First-principles data

Crystal; Method; Remark; Local spin moment on Er [Bohr magnetons]; measured
hcp erbium metal; r²SCANh; 4f moments left out; 0.40; ordered moment 9 μB (hcp, for Er, neutron diffraction)